Computed values

r2SCAN+rVV10 with HSE06 band edges predicts that a vacant H site in monoclinic C$_{6}$H$_{6}$NNaO$_{3}$S (space group P2$_{1}$/c) (site 4e at 0.14 0.08 0.8, in equilibrium with the phases into which the crystal would decompose) (remark: further charges may be stable) has a defect formation energy at mid-gap of 0.99 eV.